First-principles data

Formula  Symmetry  Case  Theory  Remark  Result  measured
WMoN₂  P3m1  -  LDA  without LO-TO splitting  highest-frequency Γ mode without LO–TO splitting 742 cm-1  -
gray selenium (Se)  -  Hᵢ⁰ center, 27-atom supercell, referenced to the pure elements  PBEsol+D3  doubtful: it includes the strain energy of another functional's geometry  E_form 0.55 eV  -
MgZn5O6  P3m1  neutral Zn vacancy (site 3 of 5), 36-atom cell  revPBE  doubtful: the moment doesn't fit the electron count, so bands are partly filled on this k-mesh  total spin magnetic moment of the cell 1.767 μB; largest on-site spin moment 0.306 μB  -
InAs (110) surface  -  8.6 Å thin film  PBEsol  -  electron affinity χ 4.08 eV  electron affinity = 4.9 eV (single crystal, (110) face, photoelectric threshold minus gap)